compound, symmetry, theory, result
La21V8C12Bi7, Fm-3m, r2SCAN, log moment slope with log volume 1.21; hydrostatic bulk modulus 60.9 GPa
ordered V2W2.5Mo0.5, C2/m, r2SCAN, interband ε2 (0.5 eV) 65; interband ε2 (0.75 eV) 41; interband ε2 (1 eV) 33; interband ε2 (1.25 eV) 33; interband ε2 (1.5 eV) 31; interband ε2 (2 eV) 25